Li4Ca3Si2N6 (space group C2/m, #12), no spin by r²SCAN => ΔEf -1.15 eV/atom
ThFe4Co (space group P-6m2, #187) by r²SCAN => bulk modulus K 136 GPa
RhIn2Si2 (space group C2/m, #12) by r²SCAN => ΔEf -0.13 eV/atom
Mg4Se3S (space group R3m) by HSE06 => V/N 25.5 Å^3/atom
CuFeO3 (space group R-3, #148) by r2SCAN+U, Reuss's bound at 300 K => Reuss bound on the bulk modulus at room temperature calculated with r²SCAN+U 199.4 GPa
ilmenite-type ZnSnO3, temperature: 300 by Boltzmann equation in PBEsol => average lattice thermal conductivity at room temperature from the Boltzmann transport equation (PBEsol) 6.16 W m-1 K-1, PBEsol Boltzmann-transport lattice thermal conductivity κl along the lowest-κ direction at room temperature 5.28 W m-1 K-1, ratio of highest to lowest directional lattice thermal conductivity at room temperature from the Boltzmann transport equation with PBEsol 1.25, mean relative phonon linewidth at room temperature (BTE, PBEsol) 2.52 %, fraction of lattice thermal conductivity due to wave-like tunneling at room temperature from the Boltzmann transport equation with PBEsol 5.41 %
Sr6YGa(BO3)6 (space group R-3, #148) by r²SCAN => crystallographic density Dx 4.40 g/cm3, ΔE vs. competing phases -16 meV atom⁻¹, energy of cohesion 6.36 eV/atom
Ta5Ga2Sn (space group Fmmm) by r²SCAN => bulk modulus K 190 GPa